La-Ag-Al compound LaAg$_{2}$Al$_{2}$ [I4/mmm, No. 139], at the lattice parameters of LaAg$_{2}$Sn$_{2}$ / HSE06 / theoretical bandgap energy: 0.0 eV
Cd$_{4}$SeS$_{2}$Te [Cm, No. 8] / r2SCAN+D3(BJ)-ATM / formation enthalpy: -0.7 eV per atom
Al$_{2}$AsSb [P$\bar{4}$m2, No. 115] / SCAN / incompressibility: 65 GPa
CaMg5As4 [P-3m1], -4.5% biaxial strain in the (10-10) plane, other dimensions held / r2SCAN+rVV10 / theoretical bandgap energy: 1.2 eV
CoCu$_{2}$SiSe$_{4}$ [Fmm2, No. 42] / HSE06 (remark: doubtful: it includes the strain energy of another functional's geometry) / formation enthalpy: -0.5 eV per atom
Ti$_{2}$NbSiC$_{4}$ [P3m1, No. 156] / AM05 / average volume per atom: 12 Å3/atom
cesium potassium cobalt selenide Cs$_{2}$KCo$_{3}$Se$_{6}$ [C2/m, No. 12] / PBEsol / theoretical E$_{g}$^dir: 0.580 eV
Ga$_{3}$AlPBi$_{3}$ [Pmm2, No. 25] / r2SCAN / average volume per atom: 29 Å3/atom
H$_{2}$InI$_{3}$Br$_{2}$ [P1, No. 1] / r2SCAN+D3(BJ) / density ρ: 3.993 g/cm³ / mean nearest-neighbor separation: 2.018 Å / length of lattice vector a: 5.695 Å / b lattice parameter: 7.237 Å / unit cell dimension c: 7.623 Å / mean nearest-neighbour distance of I: 2.146 Å
Y-Au-In compound Y$_{3}$Au$_{2}$In [P4/mmm, No. 123], (100) in-plane biaxial strain of +2% / vdW-DF-cx / N(E) within ~0.2 eV of E$_{F}$: 0.689 states/eV per atom / strain energy: 5.593 meV atom⁻¹ / average in-plane stress (σ$_{xx}$ + σ$_{yy}$)/2 (tensile > 0): 2.110 GPa
SnCd$_{2}$SiP$_{4}$ [I$\bar{4}$, No. 82] / PBEsol+D3 (remark: doubtful: it includes the strain energy of another functional's geometry) / formation enthalpy: -0.1 eV per atom
Al$_{2}$Si$_{2}$TeS [P2/m, No. 10] / r2SCAN+rVV10 / average distance from Te to its 3 nearest neighbors: 2.646 Å / average distance from S to its 3 nearest neighbors: 2.344 Å
Hf2MoSi6 [C222] / rMS-RPBEl / average volume per atom: 15 Å3/atom
SnHf$_{2}$GeO$_{8}$ [Cmm2, No. 35] / revPBE0 / average volume per atom: 12 Å3/atom
AlB2-type YSi$_{2}$, uniaxial strain ε = +2.4% along [1$\bar{1}$00] / r2SCAN (remark: without LO-TO splitting) / highest Γ-point phonon frequency: 433 1/cm
BaSrPb [F-43m] / r2SCAN / elastic constant C$_{44}$: 9.69 GPa / Poisson's ratio (Voigt–Reuss–Hill average): 0.267 / longitudinal wave velocity of the polycrystalline aggregate: 2.788 km/s / shear sound speed (polycrystalline): 1.572 km/s / elastic Debye temperature θ$_{D}$: 143.8 K
LuScZnIn [I4/mmm], +1.5% biaxial strain in the (110) plane / r2SCAN / average volume per atom: 22 Å3/atom
Mo$_{2}$OF$_{8}$ [C2/m, No. 12] / r2SCAN+rVV10 / density ρ: 3.672 g/cm³ / mean nearest-neighbor separation: 1.872 Å / b lattice parameter: 8.680 Å / unit cell dimension c: 6.409 Å / average distance from Mo to its 6 nearest neighbors: 1.912 Å
In$_{3}$Na$_{3}$SeS$_{5}$ [P31m, No. 157] / PBEsol / incompressibility: 48 GPa
TiCu7 [Fm-3m] / r2SCAN / formation enthalpy: 0.1 eV per atom
zinc mercury oxide ZnHgO$_{2}$ [C2/c, No. 15], (001) in-plane biaxial strain of -4.5% / HSE06 / theoretical E$_{g}$^dir: 2.278 eV
Al$_{4}$SbN$_{3}$ [P2$_{1}$, No. 4] / PET-OMAD-S+D3(BJ) (machine-learned potential) / average volume per atom: 14 Å3/atom
shandite-type In$_{2}$Ni$_{3}$Se$_{2}$, (11$\bar{2}$0) in-plane biaxial strain of -2.25% / r2SCAN / N(E) within ~0.2 eV of E$_{F}$: 0.481 states/eV per atom / strain energy: 7.680 meV atom⁻¹ / average in-plane stress (σ$_{xx}$ + σ$_{yy}$)/2 (tensile > 0): -3.301 GPa
potassium actinium lanthanum oxide K$_{2}$AcLaO$_{4}$ [P2/m, No. 10] / PBEsol (remark: without LO-TO splitting) / highest Γ-point phonon frequency: 449 1/cm
In$_{2}$AgLiSe$_{3}$Te [P1, No. 1] / PBE0 / theoretical bandgap energy: 2.3 eV
sodium copper selenide NaCuSe [P6$_{3}$/mmc, No. 194] / PBEsol (remark: without LO-TO splitting) / highest Γ-point phonon frequency: 212 1/cm
zinc gallium selenide ZnGa$_{2}$Se$_{2}$ [R$\bar{3}$m, No. 166] / PBEsol / formation enthalpy: -0.2 eV per atom
CuGaSeS [Cc] / HSEsol / electron effective mass m*: 0.15 m_0
Ir3Zn [Pmmm] / SevenNet-0 (machine-learned potential) / lowest zone-centre optic mode frequency (negative when imaginary): 67.50 1/cm
Ti6HfTa2In3 [Cmmm] / PBEsol+DMFT / max. long-lived d moment (PM state): 0.196 μ_B / highest instantaneous on-site magnetic moment of the d electrons: 1.654 μ_B / ratio of the quasiparticle effective mass to the band mass: 1.143
Fe-Pt-Zn compound FePt$_{2}$Zn [P4/mmm, No. 123] / PET-OMat-S (machine-learned potential) / formation enthalpy: -0.4 eV per atom
magnesium mercury telluride MgHgTe$_{2}$ [P$\bar{4}$m2, No. 115], (001) in-plane biaxial strain of -1% / vdW-DF3-opt1 / theoretical E$_{g}$^dir: 0.546 eV